First-principles data

crystal; system; theory; remark; result
α-cristobalite SiO2(101) with 4.9 single silanols per nm², after adding 4.9 HCl per nm²; one impact of a neutral 25 eV Ar atom, incident along the normal, on a line that passes 1.69 Å from H 0.7 Å above the top and 1.79 Å from O at the top, slab at 0 K; r2SCAN molecular dynamics; "not checked against measurements; a longer run might end differently; one trajectory, not a mean"; number of the slab's bonds left broken between the atoms that remain, after relaxing 0.00
bare TiN(100) surface; one impact of a neutral 25 eV F atom, incident along the normal, aimed at a point 0.1 Å from the highest Ti atom, on a line that passes 0.10 Å from Ti 0.2 Å below the top and 0.10 Å from N 2.2 Å below the top, slab at 0 K; r2SCAN molecular dynamics; "not checked against measurements; one trajectory, not a mean"; final number of broken substrate bonds 0.00